Calculated properties

## a-Ta₂O₅ (4.7 OH/nm²), bis(ethylcyclopentadienyl)ruthenium adsorbed on a full inhibitor layer of acetic acid (bound by AcOH + OH* → C2H3O2* + H2O; 3.9 per nm²), less one molecule per cell,, 1.27 nm² of surface per supercell
transition-state theory on r²SCAN+rVV10 results
remark: not checked against measurements; one patch of a glass that a learned potential made; the slab has a lower form; with estimated vibrations
Arrhenius activation energy E_a,des for desorption of the intact molecule, T = 250 °C: 1.30 eV
log10 A (s⁻¹), molecular desorption, 250 °C: 18.2
log10 of the molecular desorption rate constant in s⁻¹ at 150 °C: 2.7
log10 of the molecular desorption rate constant in s⁻¹ at 250 °C: 5.7
log10 of the molecular desorption rate constant in s⁻¹ at 350 °C: 7.7

## a-SiO₂ (4.1 OH/nm²), triisobutylaluminium adsorbed, 1.45 nm² of surface per supercell
transition-state theory on HSE06-D3(BJ)//r²SCAN+rVV10 results
remark: not checked against measurements; one patch of a glass that a learned potential made; the slab has a lower form
Arrhenius activation energy E_a,des for desorption of the intact molecule, T = 250 °C: 1.46 eV
log10 of the molecular desorption rate constant in s⁻¹ at 150 °C: 2.0
log10 of the molecular desorption rate constant in s⁻¹ at 250 °C: 5.4
log10 of the molecular desorption rate constant in s⁻¹ at 350 °C: 7.6
log10 of the molecular desorption rate constant in s⁻¹ at 450 °C: 9.2

## W(110) (clean surface), MoOF4 adsorbed on a full inhibitor layer of aniline (bound by aniline → C6H6N* + ½ H2; 2.0 per nm²), 1.48 nm² of surface per supercell
transition-state theory on r²SCAN+rVV10 results
remark: not checked against measurements; with estimated vibrations
Arrhenius activation energy E_a,des for desorption of the intact molecule, T = 400 °C: 4.48 eV
log10 A (s⁻¹), molecular desorption, 400 °C: 18.5
log10 of the molecular desorption rate constant in s⁻¹ at 250 °C: -24.7
log10 of the molecular desorption rate constant in s⁻¹ at 400 °C: -15.0
log10 of the molecular desorption rate constant in s⁻¹ at 550 °C: -8.9

## a-TiO₂ (4.1 OH/nm²), bis(cyclopentadienyl)ruthenium adsorbed, 1.46 nm² of surface per supercell
transition-state theory on r²SCAN+rVV10 results
remark: not checked against measurements; one patch of a glass that a learned potential made
Arrhenius activation energy E_a,des for desorption of the intact molecule, T = 250 °C: 0.94 eV
log10 A (s⁻¹), molecular desorption, 250 °C: 16.4
log10 of the molecular desorption rate constant in s⁻¹ at 150 °C: 5.2
log10 of the molecular desorption rate constant in s⁻¹ at 250 °C: 7.4
log10 of the molecular desorption rate constant in s⁻¹ at 350 °C: 8.8
log10 of the molecular desorption rate constant in s⁻¹ at 450 °C: 9.8

## a-HfO₂ (6.7 OH/nm²), (cyclopentadienyl)tris(dimethylamido)hafnium adsorbed on a full inhibitor layer of trichloro(propyl)silane (bound by Si(nPr)Cl3 + H* → SiC3H7Cl2* + HCl; 2.5 per nm²), less one molecule per cell,, 1.19 nm² of surface per supercell
transition-state theory on rev-vdW-DF2//r²SCAN+rVV10 results
remark: not checked against measurements; one patch of a glass that a learned potential made; with estimated vibrations
Arrhenius activation energy E_a,des for desorption of the intact molecule, T = 250 °C: 0.86 eV
log10 of the molecular desorption rate constant in s⁻¹ at 150 °C: 8.9
log10 of the molecular desorption rate constant in s⁻¹ at 250 °C: 10.9
log10 of the molecular desorption rate constant in s⁻¹ at 350 °C: 12.2

## Pt(111) (clean surface), MoO2Cl2 adsorbed on a full inhibitor layer of 3-hexyne (bound by hexyne → C6H9* + ½ H2; 3.0 per nm²), 1.67 nm² of surface per supercell
transition-state theory on optB88-vdW//r²SCAN+rVV10 results
remark: not checked against measurements; with estimated vibrations
Arrhenius activation energy E_a,des for desorption of the intact molecule, T = 400 °C: 0.69 eV
log10 of the molecular desorption rate constant in s⁻¹ at 250 °C: 9.8
log10 of the molecular desorption rate constant in s⁻¹ at 400 °C: 11.3
log10 of the molecular desorption rate constant in s⁻¹ at 550 °C: 12.2

## amorphous WO3 with 4.1 OH per nm² (a model of tungsten's native oxide), trichloro(cyclopentadienyl)hafnium adsorbed, 1.46 nm² cell
transition-state theory on HSE06-D3(BJ)//r²SCAN+rVV10 results
remark: not checked against measurements; one patch of a glass that a learned potential made
Arrhenius activation energy E_a,des for desorption of the intact molecule, T = 250 °C: 1.23 eV
log10 of the molecular desorption rate constant in s⁻¹ at 150 °C: 3.5
log10 of the molecular desorption rate constant in s⁻¹ at 250 °C: 6.3
log10 of the molecular desorption rate constant in s⁻¹ at 350 °C: 8.2
log10 of the molecular desorption rate constant in s⁻¹ at 450 °C: 9.5

## a-Al₂O₃ (7.2 OH/nm²), WCl5 adsorbed on a full inhibitor layer of (dimethylamino)trimethylsilane (bound by SiMe3(NMe2) + H* → SiC3H9* + C2H7N; 2.7 per nm²), less one molecule per cell,, 1.11 nm² of surface per supercell
transition-state theory on HSE06-D3(BJ)//r²SCAN+rVV10 results
remark: not checked against measurements; one patch of a glass that a learned potential made; the slab has a lower form; with estimated vibrations
Arrhenius activation energy E_a,des for desorption of the intact molecule, T = 400 °C: 1.60 eV
log10 of the molecular desorption rate constant in s⁻¹ at 250 °C: 2.7
log10 of the molecular desorption rate constant in s⁻¹ at 400 °C: 6.1
log10 of the molecular desorption rate constant in s⁻¹ at 550 °C: 8.3

## hydroxylated m-ZrO₂(1̄11) with 4.5 × 10¹⁴ bridging OH/cm², MoCl5 adsorbed on a full inhibitor layer of (dimethylamino)trimethylsilane (bound by SiMe3(NMe2) + H* → SiC3H9* + C2H7N; 3.0 per nm²), less one molecule per cell,, 1.33 nm² of surface per supercell
transition-state theory on optB88-vdW//r²SCAN+rVV10 results
remark: not checked against measurements; with estimated vibrations
Arrhenius activation energy E_a,des for desorption of the intact molecule, T = 400 °C: 1.85 eV
log10 of the molecular desorption rate constant in s⁻¹ at 250 °C: -0.1
log10 of the molecular desorption rate constant in s⁻¹ at 400 °C: 3.9
log10 of the molecular desorption rate constant in s⁻¹ at 550 °C: 6.4

## Mo(110) (clean surface), MoO2Cl2 adsorbed on a full inhibitor layer of hexanethiol (bound by HexSH → C6H13* + S* + ½ H2; 2.6 per nm²), 1.54 nm² of surface per supercell
transition-state theory on r²SCAN+rVV10 results
remark: not checked against measurements; the inhibitors move aside, over an unknown barrier; with estimated vibrations
Arrhenius activation energy E_a,des for desorption of the intact molecule, T = 400 °C: 2.40 eV
log10 A (s⁻¹), molecular desorption, 400 °C: 18.2
log10 of the molecular desorption rate constant in s⁻¹ at 250 °C: -5.0
log10 of the molecular desorption rate constant in s⁻¹ at 400 °C: 0.2
log10 of the molecular desorption rate constant in s⁻¹ at 550 °C: 3.5

## Ru(0001) at full monolayer H* coverage on fcc sites, aniline adsorbed, 1.01 nm² of surface per supercell
transition-state theory on rev-vdW-DF2//r²SCAN+rVV10 results
remark: not checked against measurements
Arrhenius activation energy E_a,des for desorption of the intact molecule, T = 250 °C: 0.57 eV
log10 of the molecular desorption rate constant in s⁻¹ at 150 °C: 9.8
log10 of the molecular desorption rate constant in s⁻¹ at 250 °C: 11.1
log10 of the molecular desorption rate constant in s⁻¹ at 350 °C: 12.0
log10 of the molecular desorption rate constant in s⁻¹ at 450 °C: 12.6

## amorphous Si3N4 with 4.3 NH2 and 4.3 NH per nm², (cyclopentadienyl)tris(dimethylamido)hafnium adsorbed on a full inhibitor layer of pivalic acid (bound by tBuCOOH + NH2* → C5H9O2* + NH3; 3.4 per nm²), less one molecule per cell,, 1.16 nm² cell
transition-state theory on r²SCAN+rVV10 results
remark: not checked against measurements; one patch of a glass that a learned potential made; the slab has a lower form; with estimated vibrations
Arrhenius activation energy E_a,des for desorption of the intact molecule, T = 250 °C: 0.71 eV
log10 A (s⁻¹), molecular desorption, 250 °C: 19.1
log10 of the molecular desorption rate constant in s⁻¹ at 150 °C: 10.7
log10 of the molecular desorption rate constant in s⁻¹ at 250 °C: 12.3

## Co(0001) (clean surface), MoO2Cl2 adsorbed on a full inhibitor layer of acetylacetone (enol) (bound by Hacac → C5H7O2* + ½ H2; 2.7 per nm²), less one molecule per cell,, 1.47 nm² of surface per supercell
transition-state theory on rev-vdW-DF2//r²SCAN+rVV10 results
remark: not checked against measurements; with estimated vibrations
Arrhenius activation energy E_a,des for desorption of the intact molecule, T = 400 °C: 1.92 eV
log10 of the molecular desorption rate constant in s⁻¹ at 250 °C: -1.3
log10 of the molecular desorption rate constant in s⁻¹ at 400 °C: 2.9
log10 of the molecular desorption rate constant in s⁻¹ at 550 °C: 5.4

## TiN (100), bare, tetrakis(dimethylamido)hafnium adsorbed on a full inhibitor layer of bis(dimethylamino)dimethylsilane (bound by SiMe2(NMe2)2 → SiC4H12N* + C2H6N*; 1.1 per nm²), less one molecule per cell,, 1.78 nm² of surface per supercell
transition-state theory on optB88-vdW//r²SCAN+rVV10 results
remark: not checked against measurements; with estimated vibrations
Arrhenius activation energy E_a,des for desorption of the intact molecule, T = 250 °C: 2.93 eV
log10 of the molecular desorption rate constant in s⁻¹ at 150 °C: -10.5
log10 of the molecular desorption rate constant in s⁻¹ at 250 °C: -3.8
log10 of the molecular desorption rate constant in s⁻¹ at 350 °C: 0.7

## Si(100) (2×1) reconstructed surface with every dimer atom capped by one H, bis(ethylbenzene)molybdenum adsorbed, 1.18 nm² of surface per supercell
transition-state theory on r²SCAN+rVV10 results
remark: not checked against measurements; a structure isn't fully relaxed; an electron probably moves on adsorption; crowded by its periodic images
Arrhenius activation energy E_a,des for desorption of the intact molecule, T = 250 °C: 0.62 eV
log10 A (s⁻¹), molecular desorption, 250 °C: 17.7
log10 of the molecular desorption rate constant in s⁻¹ at 150 °C: 10.4
log10 of the molecular desorption rate constant in s⁻¹ at 250 °C: 11.8
log10 of the molecular desorption rate constant in s⁻¹ at 350 °C: 12.7

## Cu(111) (clean surface), (cyclopentadienyl)tris(dimethylamido)hafnium adsorbed on a full inhibitor layer of 1,2,4-triazole (bound by triazole → C2H2N3* + ½ H2; 5.4 per nm²), less one molecule per cell,, 1.48 nm² of surface per supercell
transition-state theory on r²SCAN+rVV10 results
remark: not checked against measurements; the inhibitors move aside, over an unknown barrier; with estimated vibrations
Arrhenius activation energy E_a,des for desorption of the intact molecule, T = 250 °C: 1.30 eV
log10 A (s⁻¹), molecular desorption, 250 °C: 19.5
log10 of the molecular desorption rate constant in s⁻¹ at 150 °C: 3.9
log10 of the molecular desorption rate constant in s⁻¹ at 250 °C: 6.9
log10 of the molecular desorption rate constant in s⁻¹ at 350 °C: 8.9

## AlN(0001) with every outermost Al atom capped, 75% by NH₂ and 25% by NH₃, (1,3-cyclohexadiene)(p-cymene)ruthenium adsorbed, 1.00 nm² of surface per supercell
transition-state theory on optB88-vdW//r²SCAN+rVV10 results
remark: not checked against measurements; crowded by its periodic images; the polar slab has an unscreened field
Arrhenius activation energy E_a,des for desorption of the intact molecule, T = 250 °C: 1.03 eV
log10 of the molecular desorption rate constant in s⁻¹ at 150 °C: 5.6
log10 of the molecular desorption rate constant in s⁻¹ at 250 °C: 8.0
log10 of the molecular desorption rate constant in s⁻¹ at 350 °C: 9.5
log10 of the molecular desorption rate constant in s⁻¹ at 450 °C: 10.6

## amorphous MoO₃ slab with a surface OH density of 4.1 per nm², modeling the native oxide on molybdenum, HfCl4 adsorbed on a full inhibitor layer of 3-hexyne (bound by hexyne + H* → C6H11*; 2.7 per nm²), less one molecule per cell,, 1.46 nm² of surface per supercell
transition-state theory on optB88-vdW//r²SCAN+rVV10 results
remark: not checked against measurements; one patch of a glass that a learned potential made; with estimated vibrations
Arrhenius activation energy E_a,des for desorption of the intact molecule, T = 250 °C: 1.11 eV
log10 of the molecular desorption rate constant in s⁻¹ at 150 °C: 4.5
log10 of the molecular desorption rate constant in s⁻¹ at 250 °C: 7.1
log10 of the molecular desorption rate constant in s⁻¹ at 350 °C: 8.8

## clean C54-TiSi₂(001), tetrakis(dimethylamido)hafnium adsorbed on a full inhibitor layer of bis(dimethylamino)dimethylsilane (bound by SiMe2(NMe2)2 → SiC4H12N* + C2H6N*; 1.3 per nm²), less one molecule per cell,, 1.57 nm² of surface per supercell
transition-state theory on rev-vdW-DF2//r²SCAN+rVV10 results
remark: not checked against measurements; the slab has a lower form; with estimated vibrations
Arrhenius activation energy E_a,des for desorption of the intact molecule, T = 250 °C: 2.84 eV
log10 of the molecular desorption rate constant in s⁻¹ at 150 °C: -9.7
log10 of the molecular desorption rate constant in s⁻¹ at 250 °C: -3.3
log10 of the molecular desorption rate constant in s⁻¹ at 350 °C: 1.1